Simulation summary

- ReIrCu2P6 in R-3, No. 148, 4 GPa: DFT (PBEsol) lattice constant a 6.223 Å, lattice constant c 13.72 Å, density 7.487 g/cm³, mean distance to the nearest neighbour 2.263 Å, mean distance from the P site to its 3 nearest neighbours 2.313 Å
- ZrNbN2 in P4/mmm, No. 123, +1.2% (001) biaxial strain: DFT (PBE) lattice constant a 3.225 Å, lattice constant c 4.481 Å, density 7.557 g/cm³, mean distance to the nearest neighbour 2.241 Å, shortest distance from N to its first shell of neighbours 2.241 Å, longest distance from N to its first shell of neighbours 2.281 Å
- Ag3AuCu2Sn2 in Amm2, No. 38, 15 GPa: DFT (PBEsol) lattice constant a 4.471 Å, lattice constant b 5.684 Å, lattice constant c 9.609 Å, density 12.04 g/cm³, mean distance to the nearest neighbour 2.716 Å, shortest distance from Ag to its first shell of neighbours 2.716 Å
- CdZnS2 in R3m, No. 160, -1.6% axial strain in the [0001] direction: r2SCAN meta-GGA lattice constant a 3.987 Å, lattice constant c 19.40 Å, density 4.513 g/cm³, mean distance to the nearest neighbour 2.378 Å, shortest distance from Zn to its first shell of neighbours 2.309 Å, longest distance from Zn to its first shell of neighbours 2.397 Å
- W6Cr7 in R-3m, No. 166: DFT (PBE) lattice constant a 4.821 Å, lattice constant c 26.64 Å, density 13.63 g/cm³, mean distance to the nearest neighbour 2.530 Å
- PbZn2PSb in P4mm, No. 99, 1 GPa: r2SCAN meta-GGA lattice constant a 4.050 Å, lattice constant c 7.596 Å, density 6.539 g/cm³, mean distance to the nearest neighbour 2.687 Å, shortest distance from P to its first shell of neighbours 2.562 Å, longest distance from P to its first shell of neighbours 2.562 Å
- Sc2GaAlO6 in R3, No. 146: DFT-LDA lattice constant a 5.061 Å, lattice constant c 13.61 Å, density 4.663 g/cm³, mean distance to the nearest neighbour 1.929 Å
- Sc3AlN4 in R-3m, No. 166, -2.4% axial strain in the [0001] direction: DFT (PBEsol) lattice constant a 3.114 Å, lattice constant c 58.97 Å, density 4.383 g/cm³, mean distance to the nearest neighbour 2.166 Å, shortest distance from Al to its first shell of neighbours 2.105 Å, longest distance from Al to its first shell of neighbours 2.107 Å
- TiMoTe4 in P-6m2, No. 187: rev-vdW-DF2 lattice constant a 3.624 Å, lattice constant c 13.77 Å, density 6.937 g/cm³, mean distance to the nearest neighbour 2.756 Å
- Al3B5N8 in Pmm2, No. 25, 1.5 GPa: rev-vdW-DF2 lattice constant a 2.702 Å, lattice constant b 6.075 Å, lattice constant c 9.696 Å, density 2.578 g/cm³, mean distance to the nearest neighbour 1.525 Å, shortest distance from N to its first shell of neighbours 1.385 Å
- NbVN2 in Pmma, No. 51, +0.5% (010) biaxial strain: DFT (PBE) lattice constant a 5.405 Å, lattice constant b 2.891 Å, lattice constant c 5.031 Å, density 7.261 g/cm³, mean distance to the nearest neighbour 2.144 Å, shortest distance from N to its first shell of neighbours 2.138 Å
- TiSn2S6 in P-3m1, No. 164, -2.4% (0001) biaxial strain: PBE+D3(BJ) lattice constant a 3.492 Å, lattice constant c 17.43 Å, density 4.307 g/cm³, mean distance to the nearest neighbour 2.504 Å, shortest distance from Ti to its first shell of neighbours 2.440 Å, longest distance from Ti to its first shell of neighbours 2.440 Å
- Mo3CrCN3 in Pm, No. 6, 6 GPa: DFT (PBEsol) lattice constant a 5.484 Å, lattice constant b 2.805 Å, lattice constant c 5.552 Å, density 8.778 g/cm³, mean distance to the nearest neighbour 2.091 Å, shortest distance from Mo to its first shell of neighbours 2.085 Å
- Ca2HfZrO6 in P4/mmm, No. 123: DFT (PBE) lattice constant a 4.125 Å, lattice constant c 8.251 Å, density 5.274 g/cm³, mean distance to the nearest neighbour 2.230 Å
- Al3V3N8 in P-6, No. 174: DFT-LDA lattice constant a 7.953 Å, lattice constant c 3.087 Å, density 3.397 g/cm³, mean distance to the nearest neighbour 1.758 Å
- ditantalum pentoxide (Ta2O5) in Pmmn, No. 59: DFT (PBEsol) lattice constant a 3.845 Å, lattice constant b 13.02 Å, lattice constant c 3.867 Å, density 7.584 g/cm³, mean distance to the nearest neighbour 1.931 Å, shortest distance from O to its first shell of neighbours 1.903 Å; vs lab value: Ta2O5 (phase not stated): density = 8.2 g/cm³ (printed as specific gravity)